Simulation summary

Task: estimate the r2SCAN result for the (110) surface of TiMnFeAl (space group F-43m, cubic) (8.2 Å slab) (remark: doubtful).
Answer: work function φ 4.6 eV

Q: What does HSE06 give for the (11-20) surface of Ag2Cu7 (space group P-31m, trigonal) (6.8 Å slab)?
A: The work function φ is 4.3 eV.

Q: What does EV93 give for a neutral Ge antisite on the Se site in a sheet of ordered GeS0.5Se0.5 (supercell size: 32 atoms) (remark: doubtful)?
A: The work function φ is 3.9 eV.

Task: estimate the HSE06 result for the (11-20) surface of ScNi2Sb (space group P6_3/mmc, hexagonal) (10.5 Å slab).
Answer: work function φ 4.2 eV

Task: estimate the HSE06 result for the (100) surface of TaSiP (space group P4/nmm) (5.1 Å film).
Answer: work function φ 4.9 eV

Task: estimate the r2SCAN result for the (100) surface of ZrMoSi (space group Pnma) (3.5 Å film).
Answer: work function φ 3.2 eV

Q: What does r2SCAN give for the (100) surface of Hf2Au3 (space group P4/nmm, tetragonal) (5.3 Å slab)?
A: The work function φ is 4.0 eV.

Task: estimate the PBEsol result for the (100) surface of CaAu2Si2 (space group I4/mmm, tetragonal) (10.8 Å slab).
Answer: work function φ 4.3 eV